First-principles data

SiH3CH3* dissociation into SiH2CH3* and H* on Si-terminated Mo3Si(110) with 17.7 preadsorbed Mo atoms per nm², simulation cell of 1.35 nm² in the surface plane by harmonic transition-state theory on optB88-vdW//rev-vdW-DF2 (remark: the same calculation in rev-vdW-DF2 missed its lab check on clean surfaces' barriers; an adsorbed state may be short-lived; no saddle, as the path falls straight to the products; may be too fast, as any rise to the separated fragments isn't counted; a reactant or product has no intact minimum; further bonds break past the saddle) → log10 of the backward rate constant in s⁻¹ (300 °C, per site at unit coverages) -2.2
N2O* → NO* + N* on Mo(110) precovered with 10.7 CO/nm², simulation cell of 1.12 nm² in the surface plane by harmonic transition-state theory on optB88-vdW//rev-vdW-DF2 (remark: the same calculation in rev-vdW-DF2 missed its lab check on clean surfaces' barriers; the barrier may be too high, as the path starts above the reactants' lowest state) → log10 of the backward rate constant in s⁻¹ (300 °C, per site at unit coverages) -3.7